Computed values

Q: What does r2SCAN give for S at the symmetric Σ9 (114)[1-10] tilt GB in Ir (fcc) (solute coverage 0.8 atoms/nm²) (remark: this method missed its lab check; a lower structure may exist)?
A: The min. E$_{seg}$, E(most stable segregation site) − E(most stable site in bulk Ir) is -1.72 eV.